Simulation summary

We ran ωB97X-D3(BJ) on the vapor-phase conversion of WOF4 and Al(C2H5)3 into WO(C2H5)F3 and Al(C2H5)2F by exchange of ligands and found that its d(W-F) for the reacting bond of reactant 1 is 1.85 Å, its Mayer bond order of the reacting W-F bond in the first reactant is 1.02, its Hirshfeld stockholder charge of the first reactant's tungsten atom is 1.01 e, its d(Al–C) of the reacting bond in the second reactant is 1.96 Å, its Mayer bond order (MBO) of the reactive Al–C bond in the second reactant is 1.03 and its Hirshfeld partial charge on the Al atom of the second reactant is 0.57 e.

We ran ωB97X-D3(BJ) on the transition state of the gas-phase ligand exchange WO(CH3)2F2 + Al(CH3)3 → WO(CH3)3F + Al(CH3)2F (singlet path, step 2 of 2) and found that its distance between the W and F atoms whose bond is broken in the reaction is 2.47 Å, its MBO of the W–F bond that breaks in the reaction is 0.16, its distance between the Al and C atoms whose bond is broken in the reaction is 2.94 Å, its MBO of the Al–C bond that breaks in the reaction is 0.10, its r(W–C) for the bond made in the reaction is 2.18 Å and its Mayer bond order (MBO) of the W–C bond created during the reaction is 0.97.